DFT results

With DFT-PBEsol, we obtain for orthorhombic ScNiAl2 in Cmcm (+3.6% uniaxial strain along [100], other dimensions held) an optical reflectance for 589 nm light of 55.40 %, a 589 nm refractive index of 2.939, an Im(ñ) at 589 nm of 3.293, a 193 nm refractive index of 1.079 and an Im(ñ) at 193 nm of 2.450.